DFT results

With RPBE, we obtain for H diffusion along the Σ5(310)[001] symmetric tilt GB in bcc W (remark: the same calculation in r2SCAN missed its lab check) a Q along [001] (formation + migration) of 0.35 eV, a Q along [1-30] (formation + migration) of 0.61 eV, an activation energy difference relative to bulk diffusion, along the easiest direction of 0.15 eV and a minimum Q_gb plus segregation energy, relative to lattice diffusion of -0.85 eV.